Calculations on monoclinic La2 N7 P3 [C2/c, monoclinic] with r²SCAN yield an elastic constant (C11) of 403 GPa, an elastic constant (C12) of 74.1 GPa, an elastic constant (C13) of 106 GPa, an elastic constant (C22) of 275 GPa, an elastic constant (C23) of 68.6 GPa and an elastic constant (C33) of 369 GPa.